Simulation summary

1. SnGe5 (space group P-3m1), neutral Sn interstitial, 36-atom cell, Sn-rich: DFT-PBEsol (remark: doubtful: the cell, or its vacuum, may be too small for this result) energy of formation 1.1 eV
2. HfZrN2O (space group I4mm), neutral H interstitial, 25-atom cell, from the pure elements: GAM energy of formation 1.5 eV
3. BaThP2O8 (space group C2/c), neutral antisite thorium on the barium sublattice, 48-atom supercell, referenced to the pure elements: DFT-HSE06 energy of formation 5.5 eV
4. TaHf₃S₇Se (space group P3m1), Va(Hf)⁰ center (site 3 of 3), pure-element reservoirs, 36-atom supercell: HSE06+D3(BJ) (remark: doubtful: it includes the strain energy of another functional's geometry) energy of formation 8.3 eV
5. Sn₃ZrS₇Se (space group P3m1), Sᵢ⁰ center, pure-element reservoirs, 36-atom supercell: rVV10 energy of formation 1.0 eV
6. Al₆CoRu₅ (space group P4/mmm), Va(Ru)⁰ center (site 1 of 3), pure-element reservoirs, 24-atom supercell: PET-OMat-S (machine-learned potential) energy of formation 1.1 eV
7. AlPd₂Y (space group P6₃/mmc), Y(Pd)⁰ center, pure-element reservoirs, 32-atom supercell: PET-MAD-S 1.6 (machine-learned potential) energy of formation 2.8 eV
8. SrPd12 (space group Immm), neutral N interstitial, 26-atom cell, Pd-rich: DFT-PBEsol energy of formation 0.7 eV